First-principles data

crystal & symmetry & case & functional & result \\
\hline
orthorhombic ordered Fe$_3$Ga$_2$Si$_{2.5}$Ge$_{1.5}$ & Amm2, No. 38 & - & r2SCAN & V/N 12.7 Å3/atom \\
tetragonal CaY$_2$Cu & P4/mmm, No. 123 & substitutional Li on the Cu site, on 1 of 8 sublattice sites & r2SCAN+SOC & DOS within ~0.4 eV of E$_F$ 1.057 states/eV per atom \\
Cd4ZnSTe2Se2 & C2 & - & PET-MAD-S 1.6 (machine-learned potential) & bulk modulus B 47 GPa \\
Mg3AuAg2 & - & (101) film, about 9 Å thick ({310} on the underlying cubic axes), with Cu for the outermost Ag & TM & DOS within ~0.2 eV of E$_F$ 0.371 states/eV per atom \\